Computed values

At the PET-OMat-S (machine-learned potential) level, Ba2HfPtO6 (Fm-3m) shows a bulk elastic modulus of 161 GPa. At the SevenNet-l3i5 (machine-learned potential) level, Fe<sub>2</sub>Ni<sub>3</sub>Pd intermetallic (P4/mmm, tetragonal) shows a bulk elastic modulus of 200 GPa. According to HSE06, K2GaO2F (P-3m1) has a bulk elastic modulus of 91 GPa. According to SevenNet-0 (machine-learned potential), NaAgPtCl<sub>6</sub> (sodium silver platinum chloride) (P312, trigonal) has a bulk elastic modulus of 18 GPa. At the PET-OMat-S (machine-learned potential) level, YScAl<sub>4</sub> intermetallic (F-43m, cubic) shows a bulk elastic modulus of 80 GPa. At the LDA level, GaBrI2 (Cm) shows a bulk elastic modulus of 13 GPa. At the PET-MAD-S 1.6 (machine-learned potential) level, LiRh6Si4 (P-6m2) shows a bulk elastic modulus of 190 GPa. At the PBEsol level, Y<sub>2</sub>AuZn intermetallic (P4/mmm, tetragonal) shows a bulk elastic modulus of 80 GPa.